First-principles data

r²SCAN+rVV10 gives K2RhP2 (space group Cmcm) a ΔH_f of -0.40 eV atom⁻¹.
r²SCAN predicts that ThIrSn (space group P-62m) has a ΔH_f of -0.97 eV atom⁻¹.
r²SCAN gives SiP2 (space group Pnnm) a ΔH_f of -0.11 eV atom⁻¹.
r²SCAN+rVV10 gives HgNiS2 (space group P21/c) a ΔH_f of -0.30 eV atom⁻¹.